First-principles data

Cl substituting for Ru at the Σ9 (221)[1-10] symmetric tilt grain boundary in CsCl-type RuAl, area per solute atom of 0.80 nm² by DFT (r2SCAN) (remark: not checked against measurements; the solute relaxes over 1 Å off that site) -> impurity segregation energy at the most favourable site with respect to a substitutional lattice site in bulk RuAl (negative = exothermic) -1.84 eV